Within HSE06, the Zr<sub>3</sub>Pd<sub>4</sub>Bi<sub>2</sub>Sb<sub>2</sub> (1 0 1) surface (No. 121) (terminated by Pd over ZrSb, from the bulk band edges) is found to have a CBM depth below vacuum of 3.67 eV.
the K<sub>2</sub>PdS<sub>2</sub> (0 1 1) surface (No. 71) (terminated by K over S, from the bulk band edges) was studied in HSE06, where its CBM depth below vacuum equals 1.86 eV.
the Cu<sub>3</sub>POSe<sub>3</sub> (0 0 1) surface (No. 8) (terminated by a half-occupied layer of Cu over 2 Se, from the bulk band edges) was studied in r2SCAN, where its CBM depth below vacuum equals 3.84 eV.
The (100) surface of GdAlO3 perovskite (Pnma) (ending in 2 O over Gd, Al2O2, Gd, 2 O, 2 O, Gd and Al2O, from the bulk band edges) was studied in r2SCAN, where its CBM depth below vacuum equals 2.17 eV.
the ordered CdTe<sub>0.75</sub>S<sub>0.25</sub> (1 1 0) surface (No. 31) (terminated by CdS over CdTe, from the bulk band edges) was studied in r2SCAN+rVV10, where its CBM depth below vacuum equals 4.36 eV.
the SrNi(CN)<sub>4</sub>·5H<sub>2</sub>O (1 1 -2) surface (No. 12) (terminated by SrN<sub>2</sub>H<sub>2</sub> over C<sub>2</sub>N<sub>2</sub>H<sub>3</sub>O<sub>2</sub>, from the bulk band edges) was studied in HSE06, where its CBM depth below vacuum equals 3.71 eV.
the BaHfN<sub>2</sub> (1 0 0) surface (No. 129) (terminated by BaHfN<sub>2</sub> over BaHfN<sub>2</sub>, from the bulk band edges) was studied in HSE06, where its CBM depth below vacuum equals 0.98 eV.
The (14-50) surface of KAsF6 (R-3) (ending in F over F, F and KAs, from the bulk band edges) was studied in HSE06, where its CBM depth below vacuum equals 3.31 eV.
the CoGa<sub>2</sub>Se<sub>4</sub> (0 0 1) surface (No. 82) (terminated by a half-occupied layer of Ga over 2 Se, from the bulk band edges) was studied in r2SCAN, where its CBM depth below vacuum equals 4.50 eV.
the Nd<sub>2</sub>(C<sub>2</sub>O<sub>4</sub>)<sub>3</sub>·6H<sub>2</sub>O (0 0 1) surface (No. 2) (terminated by H over CO, from the bulk band edges) was studied in HSE06 (remark: 4f levels left out), where its CBM depth below vacuum equals 1.30 eV.
The (001) surface of Sr2P2O7 (Pnma) (ending in O (out of 3 O) over P, O, 2 O (out of 3 O) and Sr, from the bulk band edges) was studied in HSE06, where its CBM depth below vacuum equals 2.54 eV.
Within HSE06, the Ba<sub>2</sub>Nb<sub>6</sub>O<sub>15</sub>(TeO<sub>3</sub>)<sub>2</sub> (2 0 -1) surface (No. 12) (terminated by a half-occupied layer of O over O, from the bulk band edges) is found to have a CBM depth below vacuum of 4.79 eV.
Within r2SCAN, the Rb<sub>2</sub>LiGaF<sub>6</sub> (01-12) surface (No. 166) (terminated by Rb over F, from the bulk band edges) is found to have a CBM depth below vacuum of -0.03 eV.
The (010) surface of AlNbO4 (P2/c) (ending in 2 O over Al, from the bulk band edges) was studied in r2SCAN, where its CBM depth below vacuum equals 3.83 eV.
Within r2SCAN+rVV10, the (100) surface of Sr3In2P4 (Pnnm) (ending in half a plane of Sr over In, from the bulk band edges) is found to have a CBM depth below vacuum of 2.47 eV.
Within r2SCAN, the BaAg<sub>2</sub>GeS<sub>4</sub> (0 0 1) surface (No. 121) (terminated by a half-occupied layer of Ag over 2 S, from the bulk band edges) is found to have a CBM depth below vacuum of 3.94 eV.
the Ge(SeO<sub>3</sub>)<sub>2</sub> (0 1 1) surface (No. 14) (terminated by O over Se and O, from the bulk band edges) was studied in r2SCAN, where its CBM depth below vacuum equals 3.21 eV.
The (101) surface of BaMg2Bi2 (I4/mmm) (ending in Bi over Mg, from the bulk band edges) was studied in r2SCAN+rVV10, where its CBM depth below vacuum equals 3.87 eV.
the CuGaSeS (1 1 0) surface (No. 9) (terminated by Cu over Se and Cu, from the bulk band edges) was studied in HSE06, where its CBM depth below vacuum equals 3.98 eV.
the monoclinic BaBiO<sub>3</sub> (0 0 1) surface (No. 12) (terminated by a half-occupied layer of Bi over 2 O, from the bulk band edges) was studied in HSE06, where its CBM depth below vacuum equals 3.12 eV.
the BaY<sub>2</sub>O<sub>4</sub> (1 1 1) surface (No. 227) (terminated by a half-occupied layer of Y over Ba, from the bulk band edges) was studied in r2SCAN, where its CBM depth below vacuum equals -1.74 eV.
the Ba<sub>2</sub>SrRhO<sub>6</sub> (0 0 1) surface (No. 12) (terminated by a half-occupied layer of Sr over O, from the bulk band edges) was studied in HSE06, where its CBM depth below vacuum equals 2.04 eV.
The (11-23) surface of rhombohedral NdFe3(BO3)4 (#155) (O termination above 2 O, O and Nd, from the bulk band edges) was studied in HSE06 (remark: 4f levels left out), where its CBM depth below vacuum equals 4.01 eV.
The (110) surface of Ag2CdSiTe2Se2 (C2) (ending in half a plane of Cd over Se, from the bulk band edges) was studied in HSE06, where its CBM depth below vacuum equals 4.43 eV.